First-principles data

HSE06 hybrid DFT run on Zn2Si2SbAs3 [No. 5] finished: calculated least direct gap = 1.38 eV
HSE06 hybrid DFT run on LiAlMo2O8 [P-1] finished: calculated least direct gap = 5.40 eV, calculated band gap with spin-orbit coupling = 5.33 eV, density = 3.88 g/cm³, energy above competing phases = 19 meV/atom; vs expt.: density 3.9 g/cm³ (single crystal)